Simulation summary

Q: What does HSE06+D3 give for CuCN [P6mm] (cell parameters taken from AuCN) (remark: doubtful: two programs disagree under rev-vdW-DF2)?
A: The computed band gap is 3.10 eV.

Task: estimate the HSE result for CmPt₂ [Fd3̄m] (at 3 GPa).
Answer: magnetic moment per atom 2.37 μB per atom

Task: estimate the PET-OMat-S (machine-learned potential) result for PtIr₂Si₂ [P3̄m1].
Answer: min. optical phonon freq. at Γ (imag. as negative) 119.7 1/cm

Q: What does rev-vdW-DF2 give for CrPd₂O₆ [C2/m] (magnetic moments reversed on every other (110) plane)?
A: The magnetic moment per atom is 0.00 μB per atom.

Q: What does HSE give for YNiAl₄Ga₂ [R3̄m]?
A: The mean atomic volume is 18.7 Å3/atom.

Q: What does HSE give for Al4SiO8 [C2/m]?
A: The computed band gap is 6.67 eV.
As measured, Al4SiO8 (mullite, Pbam) has a band gap of 7.7 eV (single crystal, 2:1-mullite).

Q: What does revTPSS give for SrMoPO2 [P4/mmm] (at 8 GPa)?
A: The DOS within ~0.2 eV of EF is 0.306 states/eV per atom.

Q: What does SOGGA give for Hg4Zn2S3Te3 [P3m1] (at 3 GPa)?
A: The mean atomic volume is 26.0 Å3/atom.

Q: What does GGA-PBEsol give for Pb4SSe2Te [Cmme]?
A: The heat of formation is -0.46 eV per atom.

Task: estimate the MACE-MPA-0 (machine-learned potential) result for Mo₄Co₃Cu₃ [P3m1].
Answer: mean atomic volume 13.5 Å3/atom

Task: estimate the r²SCAN result for SnGePb4 [P-3m1] (at 3 GPa).
Answer: DOS within ~0.4 eV of EF 0.227 states/eV per atom

Q: What does r²SCAN+D3(BJ) give for In2GaSe2S [P3m1] (at 0.5 GPa)?
A: The CBM effective mass is 0.14 m₀.